| compound | space group | system | method | remark | result |
|---|---|---|---|---|---|
| Mg3Cd3Se5Te | #156 | -0.8% [0001] uniaxial strain | PBEsol | - | V/N 28.0 Å^3/atom |
| AsSBr | #186 | - | rev-vdW-DF2 | - | mass per unit volume 4.241 g/cc; avg. NN distance rNN 2.616 Å; unit-cell parameter a 3.694 Å; c lattice constant 12.38 Å; average distance from the S site to its 3 nearest neighbors 2.511 Å |
| TaTiCN | #25 | - | r2SCAN-L | - | DOS near EF (about ±0.2 eV) 0.739 states/eV per atom; average Fermi velocity 2.558 10⁵ m/s |
| Li3YSc2S3Te3 | #157 | -1.6% biaxial strain parallel to (10-10) | HSE06 | - | calculated Eg^dir 2.400 eV; elastic strain energy 3.444 meV per atom; half-trace of the in-plane stress tensor (compression negative) -1.416 GPa |
| Ag2SiSn | #123 | in the Ag2GaSn lattice | HISS | - | DOS near EF (about ±0.2 eV) 0.297 states/eV per atom |
| SrCaPd2Si2 | #99 | - | MS-PBEl | - | V/N 22.0 Å^3/atom |
| hexagonal-diamond Ge | P63/mmc | - | MACE-MPA-0+D3(BJ) (machine-learned potential) | - | lowest q = 0 optical phonon frequency ν_opt (minus sign if imaginary) 73.44 cm^-1 |
| TlTeS | #1 | +0.75% biaxial strain parallel to (001) | r2SCAN | doubtful | average ε∞ 9.992; long-wavelength refractive index n∞ averaged over polarisation directions 3.161 |